WPd72Si23 (P1) by r2SCAN => total magnetic moment per atom 0.00 μB/atom
CaCdSe2 (P-4m2) by r2SCAN+rVV10 => mass density 4.09 g cm⁻³, signed distance to the hull of all other phases (positive above) 206 meV per atom, cohesive energy per atom 3.56 eV/atom
ScZr5N6 (C2/m), neutral N vacancy defect by r2SCAN => ΔM_tot per vacancy 0.00 μB
Nb4NiSi (P4/mcc), (111) surface, non-spin-polarized by r2SCAN => vacuum work function 4.07 eV
SrIn2Bi2 (P63/mmc) by the RPA on formation and cohesion (on r2SCAN's orbitals) => RPA cohesive energy 2.73 eV/atom
β-CrPO4 by r2SCAN+U+rVV10 => enthalpy of formation -2.46 eV/atom
Ag16In15OsTe24Se8 (P1) by r2SCAN+rVV10 (remark: the magnetic order is undecided) => total magnetic moment per atom 0.02 μB/atom
CaWO4 (I41/a) by r2SCAN+U => theoretical direct gap Eg^dir 4.68 eV
Ag6AuSn (Pmm2), (021) surface by r2SCAN+rVV10 => surface energy σ 1.08 J m⁻²
YPd4Si2 (P42/mnm) by r2SCAN => bulk modulus B 157 GPa
SrPd2Al9 (I41/amd) by r2SCAN => signed spin polarisation of the current (majority +, minority −) 0.00 %, ωp,min over all directions 2.80 eV, largest plasma energy ħω_p along any direction 4.78 eV, ρλ product 19.4 10⁻¹⁶ Ω m², ρλ along the best axis 12.4 10⁻¹⁶ Ω m², worst-axis ρλ product 27.0 10⁻¹⁶ Ω m²
ordered Ag2GaBSe3.875S0.125 (P1), (100) surface by r2SCAN => surface energy σ 0.28 J m⁻²